Crystal & Symmetry & Method & Result \\
\hline
HgCd$_{3}$S$_{3}$Te & Cm, #8 & hybrid DFT (HSE06) & mean interatomic distance between sulfur and its 4 nearest neighbouring atoms 2.582 Å \\
CuHg2AlSeS3 & Cm & DFT (r2SCAN) & mean interatomic distance between sulfur and its 4 nearest neighbouring atoms 2.434 Å; mean interatomic distance between selenium and its 4 nearest neighbouring atoms 2.541 Å \\